Computed values

Task: estimate the r²SCAN result for CrAlF6 (11-20) in R-3, rhombohedral (film thickness 5.0 Å).
Answer: calculated VBM–CBM gap 2.08 eV

Q: What does MS-PBEl give for AgPSe in Pnma?
A: The calculated VBM–CBM gap is 0.00 eV.

Task: estimate the SG4 result for Ba3TaN3 in Cmcm, orthorhombic.
Answer: calculated VBM–CBM gap 0.39 eV

Task: estimate the HSE result for Y4ScAlO9 in P21/c, monoclinic.
Answer: calculated VBM–CBM gap 5.46 eV